CdHgZn6Te8 [P3m1] was studied in Stillinger-Weber (force field), where its C44 equals 16.68 GPa, its Hill-averaged Poisson ratio equals 0.326, its longitudinal sound speed in the polycrystalline material equals 3.548 km/s, its transverse sound velocity vt of the polycrystalline aggregate equals 1.802 km/s and its Debye temperature from elastic constants equals 194.3 K.